CoAgCuAl (I-4m2), -2% biaxial strain in the (001) plane by PET-OMat-S (machine-learned potential) => strain energy per atom 5.032 meV atom⁻¹, mean in-plane stress σ_∥ (positive = tensile) -3.190 GPa